An As–N defect pair (As(Si)–N(i)) in diamond cubic Si (charge +1, spin 1/2, about C1 symmetry, nucleus: Si with 1 N at 1.74 Å and 3 Si at 2.29 to 2.63 Å, with the most spin) was studied in HSE06 (remark: this charge is never the stable one; the isotropic part lacks core polarization), where its ²⁹Si a_iso equals -176 MHz and its silicon-29 dipolar hyperfine coupling constant (A∥ − A_iso)/2 equals -49.6 MHz.